{"compound": "titanium hydride Ti3H4", "space_group": "Fd-3m, No. 227", "method": "Meep, on r2SCAN", "wire-grid extinction ratio at 365 nm [dB]": 29.6, "wire-grid transmittance at 365 nm [%]": 67}
{"compound": "Sc3As2S", "space_group": "C2/m, No. 12", "method": "Meep, on r2SCAN+rVV10", "wire-grid extinction ratio at 365 nm [dB]": 24.3, "wire-grid transmittance at 365 nm [%]": 67}
{"compound": "vanadium ditelluride (VTe2)", "space_group": "P-6m2, No. 187", "method": "Meep, on r2SCAN+rVV10", "wire-grid extinction ratio at 365 nm [dB]": 37.4, "wire-grid transmittance at 365 nm [%]": 64}
{"compound": "barium bismuth oxide Ba10Bi4O3", "space_group": "I4/mmm, No. 139", "method": "Meep, on r2SCAN+rVV10", "wire-grid extinction ratio at 365 nm [dB]": 21.5, "wire-grid transmittance at 365 nm [%]": 66}
{"compound": "Pt-Cu compound Pt7Cu5", "space_group": "Pmm2, No. 25", "method": "Meep, on r2SCAN+rVV10", "wire-grid extinction ratio at 365 nm [dB]": 24.1, "wire-grid transmittance at 365 nm [%]": 67}
{"compound": "ScZr4N5", "space_group": "I4/m", "method": "Meep, on r2SCAN", "wire-grid extinction ratio at 365 nm [dB]": 3.3, "wire-grid transmittance at 365 nm [%]": 72}
{"compound": "vanadium fluoride V2F7", "space_group": "Pbcn, No. 60", "system": "gap: HSE06, wavelength: 365, period: 100, width: 30, height: 150", "method": "Meep, on r2SCAN", "wire-grid extinction ratio at 365 nm [dB]": 0.7, "wire-grid transmittance at 365 nm [%]": 92}
{"compound": "manganese iron germanide Mn3FeGe2", "space_group": "Ibam, No. 72", "method": "Meep, on r2SCAN", "wire-grid extinction ratio at 365 nm [dB]": 24.4, "wire-grid transmittance at 365 nm [%]": 65}
{"compound": "mercury indium telluride HgIn4Te3", "space_group": "P2/c, No. 13", "system": "gap: HSE06, wavelength: 365, period: 100, width: 30, height: 150", "method": "an index that was given by hand", "remark": "with an index that was given by hand", "wire-grid extinction ratio at 365 nm [dB]": 29.0, "wire-grid transmittance at 365 nm [%]": 67, "film's refractive index n at 365 nm": 2.27, "film's extinction coefficient k at 365 nm": 2.86}
{"compound": "actinium boride AcB6", "space_group": "Pm-3m, No. 221", "method": "Meep, on r2SCAN", "wire-grid extinction ratio at 365 nm [dB]": 12.3, "wire-grid transmittance at 365 nm [%]": 77}
{"compound": "lanthanum technetium iron silicide La2TcFeSi2", "space_group": "P-4m2, No. 115", "method": "Meep, on r2SCAN", "wire-grid extinction ratio at 365 nm [dB]": 29.1, "wire-grid transmittance at 365 nm [%]": 65}
{"compound": "rubidium chromium oxide Rb2CrO3", "space_group": "Cmce, No. 64", "method": "Meep, on r2SCAN with the gap of HSE06", "wire-grid extinction ratio at 365 nm [dB]": 0.7, "wire-grid transmittance at 365 nm [%]": 93}